Simulation summary

Calculations on CaMgAu2Sb2 (Pm) with r²SCAN yield a Fermi-level DOS projected onto Ca 3d orbitals (per eV per Ca atom) of 0.025, a Fermi-level DOS projected onto Au 5d orbitals (per eV per Au atom) of 0.012, a Fermi-level DOS projected onto Sb 5s orbitals (per eV per Sb atom) of 0.014 and a Fermi-level DOS projected onto Sb 5p orbitals (per eV per Sb atom) of 0.044.
Calculations on Sc2CuAl9 (P4/mmm) with r²SCAN yield a Fermi-level DOS projected onto Sc 3d orbitals (per eV per Sc atom) of 0.44, a Fermi-level DOS projected onto Cu 3d orbitals (per eV per Cu atom) of 0.13 and a Fermi-level DOS projected onto Al 3p orbitals (per eV per Al atom) of 0.19.
Calculations on rhombohedral TlMn3Br8 (R-3m) with r²SCAN+U+rVV10 yield a Fermi-level DOS projected onto Tl 6s orbitals (per eV per Tl atom) of 1.16, a Fermi-level DOS projected onto Tl 6p orbitals (per eV per Tl atom) of 0.007, a Fermi-level DOS projected onto Mn 3d orbitals (per eV per Mn atom) of 0.024 and a Fermi-level DOS projected onto Br 4p orbitals (per eV per Br atom) of 0.22.
Calculations on EuAl2Si2 (P-3m1) with r²SCAN yield a Fermi-level DOS projected onto Eu 5d orbitals (per eV per Eu atom) of 0.20, a Fermi-level DOS projected onto Eu 4f orbitals (per eV per Eu atom) of 0.98, a Fermi-level DOS projected onto Al 3p orbitals (per eV per Al atom) of 0.063 and a Fermi-level DOS projected onto Si 3p orbitals (per eV per Si atom) of 0.11.